Calculated properties

| Compound | Space group | Theory | Remark | E_f [eV per atom] |
|---|---|---|---|---|
| TiCuIn | P63/mmc | LDA | - | -0.2 |
| triclinic Ba3As5PN8O6 | P1, #1 | SevenNet-0 (machine-learned potential) | - | -1.0 |
| rhombohedral Ti2GaB6 | R-3m, #166 | LDA | doubtful: it includes the strain energy of another functional's geometry | -0.5 |
| tetragonal LaHgSbO | P4/nmm, #129 | r2SCAN+rVV10 | doubtful: it includes the strain energy of another functional's geometry | -1.8 |
| rhombohedral BaSrInRh3O8 | R3m, #160 | MS2 | doubtful: it includes the strain energy of another functional's geometry | -1.5 |
| ScAu2Sb | P4/mmm | r²SCAN | - | -0.5 |
| trigonal TaZr2S5Se | P3m1, #156 | HSE06+D3(BJ) | - | -1.4 |
| rhombohedral MgY2SnO6 | R-3, #148 | SevenNet-0 (machine-learned potential) | - | -2.8 |